crystal	space group	system	method	remark	formation energy [eV]
WMoS3Te	P3m1	neutral S vacancy (site 6 of 6), 48-atom cell, from the pure elements	LAK	doubtful: it includes the strain energy of another functional's geometry	2.79
chloromagnesite (magnesium chloride)	-	neutral vacant Mg site, +2% biaxial (0001) strain, 36-atom supercell, Cl-rich conditions	DFT (LDA)	doubtful: it includes the strain energy of another functional's geometry	1.69
YAl2	Fd-3m	neutral Y-on-Al antisite, 24-atom cell, Al-rich	PET-OMat-S (machine-learned potential)	-	3.60
TaNb2N3	P-6m2	neutral vacant Ta site, relative to the pure elements, supercell of 24 atoms	DFT-PBE	-	3.61
In3Ga2P3As2	Cm	neutral As vacancy (next to 1 Ga and 3 In), 30-atom cell, from the pure elements	PET-OMat-S+D3(BJ) (machine-learned potential)	-	1.63
LaPd2Ge2	I4/mmm	neutral vacant Pd site, relative to the pure elements, supercell of 25 atoms	DFT-PBE	-	1.42
WSSe	P-6m2	neutral vacant W site (next to 6 S), relative to the pure elements, supercell of 24 atoms	rev-vdW-DF2	-	6.06
palladium diarsenide (PdAs2)	I4/mmm	neutral native As interstitial, 27-site supercell, μ_As at the As-rich limit	TPSS	doubtful: it includes the strain energy of another functional's geometry	2.40
GeSi3C3Sn	P3m1	neutral C vacancy (next to 4 Si), 32-atom cell, from the pure elements	DFT-PBEsol	doubtful: it includes the strain energy of another functional's geometry	-0.80
ScZnInO4	R3m	neutral native O interstitial, relative to the pure elements, supercell of 28 atoms	MACE-MPA-0 (machine-learned potential)	-	0.81
WMoGe2Si2	Amm2	neutral Si vacancy (next to 3 Ge, 3 Mo, 2 Si and 2 W), 36-atom cell, from the pure elements	DFT-PBE	-	2.20
NbWTe4	P-6m2	neutral native Nb interstitial, relative to the pure elements, supercell of 24 atoms	MACE-MPA-0 (machine-learned potential)	doubtful: it includes the strain energy of another functional's geometry	1.84
Al4PAs3	Amm2	neutral Al interstitial, 64-atom cell, from the pure elements	MACE-MPA-0 (machine-learned potential)	-	1.64
Mg2SnSiN4	I-4	neutral vacant Mg site (site 1 of 2), relative to the pure elements, supercell of 32 atoms	DFT (LDA)	-	6.19
BaAg2TiS4	I222	neutral vacant Ti site, relative to the pure elements, supercell of 32 atoms	DFT (LDA)	-	6.26
HfAgGe	I4/mmm	neutral antisite Ag on the Ge sublattice, relative to the pure elements, supercell of 30 atoms	PET-OMat-S (machine-learned potential)	-	1.52